DFT results

With PBE, we obtain for tetragonal K₂PbSnI₆ (P4/mmm) an E_f of -0.98 eV atom⁻¹.
With PBEsol, we obtain for hexagonal VMnFe₄ (P-6m2) (remark: doubtful) an E_f of 0.02 eV atom⁻¹.
Calculations on monoclinic MgAl₂S₂Se₂ (C2) with PET-OMat-S (machine-learned potential) yield an E_f of -1.09 eV atom⁻¹.
With PET-OMat-S (machine-learned potential), we obtain for hexagonal RbAu₄In₆ (P-6m2) an E_f of -0.28 eV atom⁻¹.
Calculations on orthorhombic zirconium germanate (ZrGeO₄) (Pmma) with RPBE yield an E_f of -2.25 eV atom⁻¹.
Calculations on monoclinic MgZn₂O₃ (Cm) with MACE-MPA-0 (machine-learned potential) yield an E_f of -1.97 eV atom⁻¹.
Calculations on trigonal ordered K₀.₅Na₀.₅Br (P-3m1) with PET-OMAD-S (machine-learned potential) yield an E_f of -1.72 eV atom⁻¹.
With r2SCAN, we obtain for NbReMo2Se8 (Imm2) (remark: doubtful: it includes the strain energy of another functional's geometry) an E_f of -0.73 eV atom⁻¹.
With PBE, we obtain for MgCNi3 (Pm-3m) an E_f of -0.16 eV atom⁻¹.
Calculations on monoclinic Ga₃AlAs₂Sb₂ (Cm) with PBE yield an E_f of -0.24 eV atom⁻¹.
With PBE+U, we obtain for monoclinic Cr₃P₂O₈ (P2₁/c) an E_f of -2.48 eV atom⁻¹.
Calculations on tetragonal HfVO₄ (P-42₁m) (ferromagnetic) with PBE (remark: doubtful: it includes the strain energy of another functional's geometry) yield an E_f of -2.86 eV atom⁻¹.